{"formula": "half-Heusler BiNiY", "xc": "r2SCAN", "E_f [eV/atom]": -0.76}